* perovskite-phase SrTiO₃ with 1 gallium and 1 niobium co-substituted for titanium in every 8 formula units, most stable configuration found, fully relaxed, P1 symmetry, pseudocubic a ≤ b ≤ c: PBEsol (remark: the same calculation in r2SCAN+rVV10 missed its lab check; the cell is polar, so this may be a frozen ferroelectric's response; omits the quantum motion that keeps real SrTiO3 non-polar) soft-mode frequency along a 113 cm-1, soft-mode frequency along b 116 cm-1, soft-mode frequency along c 28 cm-1, soft-mode share of the ionic permittivity along a 0.20, soft-mode share of the ionic permittivity along b 0.39, soft-mode share of the ionic permittivity along c 0.18
* rutile TiO₂ with 1 Ti replaced by Gd and 1 by Ta in a supercell of 8 formula units, lowest-energy arrangement identified, zero stress, space group P1, ideal rutile cell setting with a ≤ b: LDA (remark: the same calculation in r2SCAN+rVV10 missed its lab check; the cell is polar, so this may be a frozen ferroelectric's response; undoped rutile TiO2 comes out much too soft) soft-mode frequency along a 38 cm-1, soft-mode frequency along b 38 cm-1, soft-mode frequency along c 87 cm-1, soft-mode share of the ionic permittivity along a 0.24, soft-mode share of the ionic permittivity along b 0.30, soft-mode share of the ionic permittivity along c 0.22